Computed values

With strained cells' stresses (r2SCAN), we obtain for chalcopyrite CdGeP2 (space group I-42d) a longitudinal elastic modulus (AMSET input) of 126 GPa.
With r2SCAN, we obtain for Mg2HgZn2Se5 (space group #5) (temperature: 300) a c-axis phonon thermal conductivity κph at T = 300 K (Boltzmann transport equation, r²SCAN meta-GGA) of 2.52 W/(m·K).
Calculations on Li2Cr2O7 (space group C2/c) with r2SCAN yield a formation energy from the elements of -1.98 eV atom⁻¹.
Calculations on N-phase NaNbO3 with r2SCANh yield a formation energy from the elements of -2.75 eV atom⁻¹. In the lab, NaNbO3 (Pbcm) shows a formation enthalpy of -1315.9 kJ/mol, or -2.7277 eV/atom (298 K).
With r2SCAN+rVV10, we obtain for La3AlS6 (space group #36) a total magnetic moment per atom of 0.00 μ_B/atom.
Calculations on AlTi2O5 (space group #63) with HSE06 yield a formation energy from the elements of -3.14 eV atom⁻¹.
Calculations on Ta2Cr3Si (space group #194) with the bands' velocities (r2SCAN, with PBEsol's spin-orbit correction) yield an ωp (r2SCAN + SOC correction, if any) of 2.49 eV.
With r2SCAN, we obtain for Ti2MoPb (space group Fm-3m) a crystal density of 9.42 g/cc, an energy relative to competing phases of 132 meV per atom, a cohesive energy (E_coh) of 4.48 eV atom⁻¹ and a total density of states (TDOS) at EF of 0.31 per eV per atom.